crystal; system; theory; remark; result
non-crystalline Si3N4 with 4.3 surface NH2 and 4.3 surface NH per square nanometer; "reaction [C2F3O2]* + Mo(CO)6 → [C2F3O2]Mo(CO)5* + CO at a full inhibitor layer of CF3COOH (bound by CF3COOH + NH2* → C2O2F3* + NH3; 3.4 per nm²), less one molecule per cell,, cell footprint 1.16 nm²"; r2SCAN+rVV10; "one patch of a glass that a learned potential made; the slab has a lower form"; "reacting Mo-O distance at the transition state 2.73 Å; reacting Mo-C distance at the transition state 3.00 Å"
a-SiO2 (4.1 OH/nm²); "reaction MoF6 → MoF5* + F* at a full inhibitor layer of ethanol (bound by EtOH + OH* → C2H5O* + H2O; 3.4 per nm²), less one molecule per cell,, cell footprint 1.45 nm²"; r2SCAN+rVV10; "one patch of a glass that a learned potential made; the slab has a lower form"; "reacting Mo-O distance at the transition state 1.94 Å; reacting F-Si distance at the transition state 1.67 Å; reacting Mo-F distance at the transition state 2.32 Å; reacting O-Si distance at the transition state 2.21 Å"
a-Al2O3 (7.2 OH/nm²); "reaction [C11H19O2]* + Mo(CO)6 → [C11H19O2]Mo(CO)5* + CO at a full inhibitor layer of 2,2,6,6-tetramethyl-3,5-heptanedione (enol) (bound by Hthd + OH* → C11H19O2* + H2O; 1.8 per nm²), cell footprint 1.11 nm²"; r2SCAN+rVV10; "one patch of a glass that a learned potential made; the slab has a lower form"; "reacting Mo-O distance at the transition state 2.78 Å; reacting Mo-C distance at the transition state 2.80 Å"